CaPt₃Ga₄ in P4/mmm, constrained to the SrPt₃Ga₄ lattice
functional: DFT-LDA
density of states N(E) averaged over approximately EF ± 0.2 eV: 0.428 states/eV per atom

MgVN₂ in R3̄m
functional: HSE06 hybrid DFT
density of states N(E) averaged over approximately EF ± 0.2 eV: 0.455 states/eV per atom
⟨vF⟩: 3.978 10⁵ m/s

TiNb₂ in I4/mmm
functional: r2SCAN meta-GGA
density of states N(E) averaged over approximately EF ± 0.2 eV: 1.727 states/eV per atom
⟨vF⟩: 3.308 10⁵ m/s
directionally averaged bare plasma frequency: 6.140 eV
basal-plane Drude plasma energy ħω_p: 6.663 eV
Drude ħω_p (c-axis component): 4.930 eV
mean ρ0 × λ over crystal directions: 5.212 10⁻¹⁶ Ω m²

BaRh₂Sn in R3̄m, ε_[0001] = -0.75%, uniaxial
functional: r2SCAN meta-GGA
density of states N(E) averaged over approximately EF ± 0.2 eV: 0.668 states/eV per atom
⟨vF⟩: 4.565 10⁵ m/s
strain energy: 0.411 meV/atom
σ (uniaxial, tension positive): -0.639 GPa

B₃AlAsSb₃ in R3m
functional: rSCAN
density of states N(E) averaged over approximately EF ± 0.2 eV: 0.149 states/eV per atom

InTi₂C in R3m
functional: rMS-RPBEl
density of states N(E) averaged over approximately EF ± 0.2 eV: 0.309 states/eV per atom
⟨vF⟩: 4.499 10⁵ m/s

CaCu2O3 in Cmmm
functional: r2SCAN-L
density of states N(E) averaged over approximately EF ± 0.2 eV: 0.351 states/eV per atom

β-MoGe₂ in I4/mmm, ε_[100] = -1.2%, uniaxial
functional: DFT-LDA
density of states N(E) averaged over approximately EF ± 0.2 eV: 0.246 states/eV per atom
⟨vF⟩: 4.034 10⁵ m/s
strain energy: 1.938 meV/atom
σ (uniaxial, tension positive): -3.498 GPa

Ti3Ir2PdAl3 in P-62m
functional: HSE06 hybrid DFT
density of states N(E) averaged over approximately EF ± 0.2 eV: 0.141 states/eV per atom
Voigt–Reuss–Hill shear modulus: 96.47 GPa
VRH Young's modulus: 246.9 GPa
stiffness matrix element C11: 322.3 GPa
stiffness matrix element C12: 145.0 GPa
stiffness matrix element C13: 119.0 GPa

PdAu₂Zn₂ in R3̄m, biaxially strained by -1% in the (0001) plane
functional: r2SCAN+D3(BJ)
density of states N(E) averaged over approximately EF ± 0.2 eV: 0.201 states/eV per atom
strain energy: 2.660 meV/atom
mean in-plane normal stress in the tension-positive convention: -2.715 GPa

VCo₃Al₂ in P4/mmm, ε_[001] = -1.2%, uniaxial
functional: TASK
density of states N(E) averaged over approximately EF ± 0.2 eV: 0.530 states/eV per atom
spin polarisation near the Fermi level: 82.77 %
maximum local spin moment: 1.040 Bohr magnetons

Ba₂IrNi in R3m
functional: HSE06+D3(BJ)
density of states N(E) averaged over approximately EF ± 0.2 eV: 0.364 states/eV per atom
spin polarisation near the Fermi level: 28.32 %
maximum local spin moment: 0.101 Bohr magnetons

YAlB in Cmcm
functional: WC
density of states N(E) averaged over approximately EF ± 0.2 eV: 0.546 states/eV per atom

Ta₂NbW₅ in P4̄m2
functional: revTPSS
density of states N(E) averaged over approximately EF ± 0.2 eV: 0.486 states/eV per atom

La₂Cu₃Si in Pmm2
functional: AM05
density of states N(E) averaged over approximately EF ± 0.2 eV: 0.627 states/eV per atom

Sc₂AuO₂ in I4/mmm
functional: r2SCAN meta-GGA
density of states N(E) averaged over approximately EF ± 0.2 eV: 0.155 states/eV per atom
directionally averaged bare plasma frequency: 4.450 eV
basal-plane Drude plasma energy ħω_p: 5.435 eV
Drude ħω_p (c-axis component): 0.576 eV
mean ρ0 × λ over crystal directions: 20.97 10⁻¹⁶ Ω m²
basal-plane resistivity scaling figure of merit (ρ0λ): 14.06 10⁻¹⁶ Ω m²